When GaP, doped with 10^19.3 cm⁻³ Zn, grown at 1000 °C with anion share 0.48 is calculated with VASP (PBEsol with hybrid band edges) (remark: in holes, at the solubility limit), the log10 of the doping limit per cm³ is 19.44.
When Zn3Be2Te5 in C2 is calculated with hybrid DFT (HSE06), the volume is 26.1 Å³/atom.
We ran DFT (r2SCAN) on Si: silicon with 1 Ga added and 3 Si removed, structure d5f296 and found that its energy from the start is -0.62 eV.
We ran r2SCAN+rVV10 on B2 PtTi and found that its calculated band gap is 0.00 eV.
When AuBaSn in Pnma, no. 62 is calculated with DFT (PBE), the volume is 29.5 Å³/atom.
We ran r2SCAN+rVV10 on the (100) surface of Y4CuSe3 in I4/mmm and found that its work function is 3.11 eV.
We ran DFT (r2SCAN) on HfPV in I4/mmm, no. 139 and found that its formation energy is -1.14 eV/atom.
When Ni2FeSe4 in C2/m is calculated with DFT (r2SCAN), the net magnetic moment is 0.25 μB/atom.
When LaRh₃Si₂ in Imma, no. 74 is calculated with DFT (r2SCAN), the density is 8.49 g/cm³, the energy above competing phases is -55 meV/atom, the cohesive energy is 6.04 eV/atom and the states at Fermi level is 0.16 per eV per atom.
We ran DFT (r2SCAN) on Gd₃O₆Y in R3̄, no. 148 and found that its density is 7.00 g/cm³, its energy above competing phases is 15 meV/atom and its cohesive energy is 7.07 eV/atom.
We ran DFT (PBE) on the (110) surface plane of inverse perovskite OSnSr₃ (alternate slab termination) and found that its surface energy is 0.98 J/m2.
When thallium(I) arsenate in P6₃, no. 173 is calculated with r2SCAN+rVV10, the net magnetic moment is 0.00 μB/atom.
When the (110) surface plane of magnesium aluminate spinel is calculated with DFT (r2SCAN), the surface energy is 2.62 J/m2. When MgAl2O4 (spinel, Fd-3m) is measured, the mean surface energy is 1.8 J/m² (surface enthalpy, average over faces, derived indirectly, oxide melt solution calorimetry).
We ran r2SCAN+rVV10 on ZnAlAsSe in R3m and found that its formation energy is -0.72 eV/atom.
We ran r2SCAN+rVV10 on CsPbPt₂ in P6₃/mmc, no. 194 and found that its calculated band gap is 0.00 eV.
We ran VASP (PBEsol) on GaP containing 1×10¹⁵ cadmium atoms per cm³ and subjected to +0.39% strain and found that its binding energy is 60.5 meV, its rms radius is 1.99 nm and its freeze-out temperature is 102 K.